We ran transition-state theory on optB88-vdW//r2SCAN+rVV10 (no better than guessing on published processes) on the initial uptake of bis(ethylcyclopentadienyl)ruthenium after the inhibitor pyridine (100 Pa; a layer with a one-molecule gap in each cell wherever it stays) on bare Mo(110) versus methylated amorphous SiO2 (a model of SiOCH), with 2.8 Si-CH3 and 1.4 OH per nm² (precursor at 10 Pa) (remark: r2SCAN+rVV10 missed its lab check on sticking probabilities; first steps on ideal surfaces, not a film's selectivity; one patch of a glass that a learned potential made; the limits are for a further step that takes 1 s or no time; the slab may have a lower form; this approach missed its lab check on selectivity; uptake on Mo(110) may be too high; uptake on SiOCH may be too high) and found that its log10 uptake-rate ratio, Mo(110) over SiOCH, at 150 °C (lower bound) is 11.0 and its upper limit of the log10 uptake-rate ratio Mo(110)/SiOCH at 150 °C is 14.7.